First-principles data

r2SCAN predicts that trigonal RuAgCu2 (No. 156) has an in-plane ρ_0 × λ (⊥ c) of 5.988 10⁻¹⁶ Ω m² and a ρ × λ parallel to the c axis of 13.55 10⁻¹⁶ Ω m².
PBE+D3 gives B2 AuZn (+1% uniaxial strain parallel to [111]) an in-plane ρ_0 × λ (⊥ c) of 8.342 10⁻¹⁶ Ω m², a ρ × λ parallel to the c axis of 8.079 10⁻¹⁶ Ω m², a total energy per atom referenced to zero strain of 0.529 meV/atom and an axial stress under uniaxial loading (tensile positive) of 1.127 GPa.
PBEsol gives L12 TaCo3 (No. 221) (uniaxial ε_[001] = +2%, ε_⊥ = 0) an in-plane ρ_0 × λ (⊥ c) of 9.594 10⁻¹⁶ Ω m², a ρ × λ parallel to the c axis of 9.435 10⁻¹⁶ Ω m², a total energy per atom referenced to zero strain of 5.836 meV/atom and an axial stress under uniaxial loading (tensile positive) of 7.838 GPa.
PBEsol predicts that rock salt ZrN (No. 225) (+1.2% (001) biaxial strain) has an in-plane ρ_0 × λ (⊥ c) of 6.794 10⁻¹⁶ Ω m², a ρ × λ parallel to the c axis of 6.579 10⁻¹⁶ Ω m², a total energy per atom referenced to zero strain of 6.651 meV/atom and an average in-plane stress (tensile positive) of 7.149 GPa.
PBEsol gives rock salt LaS (No. 225) (-2.4% biaxial strain in (001), no Poisson relaxation) an in-plane ρ_0 × λ (⊥ c) of 10.48 10⁻¹⁶ Ω m², a ρ × λ parallel to the c axis of 11.34 10⁻¹⁶ Ω m², a total energy per atom referenced to zero strain of 23.75 meV/atom and an average in-plane stress (tensile positive) of -6.952 GPa.
PBEsol predicts that hcp Sc (under 1.5 GPa pressure) has an in-plane ρ_0 × λ (⊥ c) of 13.30 10⁻¹⁶ Ω m² and a ρ × λ parallel to the c axis of 4.935 10⁻¹⁶ Ω m².
r2SCAN predicts that trigonal WMoB (No. 156) (lattice fixed to that of WMoC) has an in-plane ρ_0 × λ (⊥ c) of 12.08 10⁻¹⁶ Ω m² and a ρ × λ parallel to the c axis of 7.776 10⁻¹⁶ Ω m².
r2SCAN predicts that trigonal TaWMo (No. 156) has an in-plane ρ_0 × λ (⊥ c) of 9.468 10⁻¹⁶ Ω m² and a ρ × λ parallel to the c axis of 8.344 10⁻¹⁶ Ω m².